Computed values

With phonons at Γ and the response to a field (r2SCAN), we obtain for KTl6In7S14 (space group R-3) (temperature: 600, bands: hse06, carriers: electrons, doping: 19) a low-frequency dielectric constant used as input to AMSET of 35.7 and an effective polar-optical-phonon (POP) energy of 25 meV.